First-principles data

Within r2SCAN, SnNiMg₁₄ (space group P6̄m2) is found to have a DOS at the Fermi level (SOC included) of 0.34 per eV per atom.

Nd2MgNi2 (space group P4/mbm) was studied in r2SCAN, where its mean atomic volume equals 21.7 A^3/atom.

U4Tc7Si6 (space group Im-3m) was studied in r2SCAN, where its unscreened Drude ħω_p equals 2.32 eV, its lowest bulk plasmon energy equals 18.65 eV, its absorptance averaged over the solar spectrum in the opaque limit equals 41 %, its fraction of daylight transmitted by a 10-nm-thick film equals 13 % and its mean interband ε″ (800–2500 nm) equals 40.

HfInRbCl₆ (space group P3̄1c) was studied in r2SCAN+rVV10, where its Rb 4p orbital occupancy per atom equals 6.0, its centre of gravity of the occupied Rb 4p states with respect to the top of the valence band equals -9.66 eV, its In 5s orbital occupancy per atom equals 1.9, its centre of gravity of the occupied In 5s states with respect to the top of the valence band equals -1.86 eV, its In 5p orbital occupancy per atom equals 0.7 and its Hf 5d orbital occupancy per atom equals 2.4.